| formula | symmetry | case | method | result |
|---|---|---|---|---|
| orthorhombic Na2PdAs2 | #63 | temperature: 600 | PET-OMat, anharmonic (SCPH), on a structure that the potential relaxed and DFT didn't | lowest static frequency in the superlattice at 600 K by SCPH in a learned potential 18 cm⁻¹; static frequency of the softest mode that doubles the cell at 600 K by SCPH in a learned potential 18 cm⁻¹; static frequency of the lowest optical mode at Γ at 600 K by SCPH in a learned potential 38 cm⁻¹; anharmonicity σ at 600 K by SCPH in a learned potential 0.44; volume at 600 K by SCPH in a learned potential 24.79 Å³ per atom; vibrational free energy at 600 K by SCPH in a learned potential -209.6 meV per atom |
| tetragonal BaSn4Te5 | #87 | temperature: 600 | PET-MAD, anharmonic (SCPH), on a structure that the potential relaxed and DFT didn't | lowest static frequency in the superlattice at 600 K by SCPH in a learned potential 11 cm⁻¹; static frequency of the softest mode that doubles the cell at 600 K by SCPH in a learned potential 13 cm⁻¹; static frequency of the lowest optical mode at Γ at 600 K by SCPH in a learned potential 11 cm⁻¹; static frequency of the lowest optical mode at Γ, if it's polar, at 600 K by SCPH in a learned potential 11 cm⁻¹; anharmonicity σ at 600 K by SCPH in a learned potential 0.57; volume at 600 K by SCPH in a learned potential 36.52 Å³ per atom |
| Tl2Te3 | C2/c | temperature: 600 | PET-OMat, anharmonic (SCPH), on a structure that the potential relaxed and DFT didn't | lowest static frequency in the superlattice at 600 K by SCPH in a learned potential 9 cm⁻¹; static frequency of the softest mode that doubles the cell at 600 K by SCPH in a learned potential 11 cm⁻¹; static frequency of the lowest optical mode at Γ at 600 K by SCPH in a learned potential 17 cm⁻¹; static frequency of the lowest optical mode at Γ, if it's polar, at 600 K by SCPH in a learned potential 17 cm⁻¹; anharmonicity σ at 600 K by SCPH in a learned potential 0.57; volume at 600 K by SCPH in a learned potential 37.48 Å³ per atom |
| orthorhombic TlAgHgTeSe | #62 | temperature: 600 | PET-OMat, anharmonic (SCPH), on a structure that the potential relaxed and DFT didn't | lowest static frequency in the superlattice at 600 K by SCPH in a learned potential 11 cm⁻¹; static frequency of the softest mode that doubles the cell at 600 K by SCPH in a learned potential 11 cm⁻¹; static frequency of the lowest optical mode at Γ at 600 K by SCPH in a learned potential 13 cm⁻¹; static frequency of the lowest optical mode at Γ, if it's polar, at 600 K by SCPH in a learned potential 13 cm⁻¹; anharmonicity σ, with zero-point motion, at 600 K by SCPH in a learned potential 0.62; volume at 600 K by SCPH in a learned potential 30.80 Å³ per atom |